{"compound": "hydroxylated m-HfO2(-111) with terminal and bridging OH coverages of 2.3 and 2.3 nm⁻²", "system": "surface Hf atom (bonded to 6 O, and to Cl of the adsorbate; 1.6 Å below the adsorbate-free surface's top heavy atom; one of 2 alike) beside intact adsorbed AlCl3, coverage 0.76 per nm²", "method": "r2SCAN on r2SCAN+rVV10 geometries", "ground-state q_Bader(Hf) [e]": 2.65, "Bader charge of Hf with the core hole (hole charge included) [e]": 2.77}